compound; space group; system; functional; remark; ²⁹Si Fermi contact term [MHz]; ²⁹Si dipolar hyperfine coupling T (A∥ = a_iso + 2T) [MHz]
3C-SiC; F-43m; Cu on Si's site, 3C polytype, charge 0, spin 3/2, about Td symmetry, nucleus: Si with 4 C at 1.86 to 1.89 Å, 3.09 Å from the atom with the most spin, mean of 12 alike; r²SCAN on HSE06 geometries; the isotropic part lacks core polarization; 4.28; -0.47
elemental silicon; -; pair made of substitutional tin and substitutional gold (Sn_Si–Au_Si), charge 0, spin 1/2, about Cs symmetry, nucleus: Si with 4 Si at 2.36 Å, 3.82 Å from the atom with the most spin, mean of 2 alike; HSE06; the isotropic part lacks core polarization; -21.4; -4.26